DFT results

With BEEF-vdW + harmonic transition-state theory on rescaled rev-vdW-DF2 geometries and vibrations, we obtain for near-surface diffusion of atomic C into the Pd(100) slab (1.6 C atoms/nm², from its most stable site up to 2.15 Å deep to that 2.15 to 4.3 Å deep) a base-10 logarithm of the rate constant in s⁻¹ at 200 °C of 0.3, a base-10 logarithm of the rate constant in s⁻¹ at 300 °C of 2.5 and a base-10 logarithm of the rate constant in s⁻¹ at 400 °C of 4.1.

With transition-state theory on r2SCAN-D4//PBE0-D3(BJ) with Lindemann falloff, we obtain for the gas-phase reaction CH3CH(CH3)NC(CH3)NC(CH3)CH3 → CH3C(CH3)NC(CH3)NH + CH3CHCH2 (remark: the same calculation in ωB97M-V missed its lab check on main-group rates) a log10 k(T, p) in s⁻¹ for T = 300 °C, p = 100 Pa, bath gas N2 of -9.5.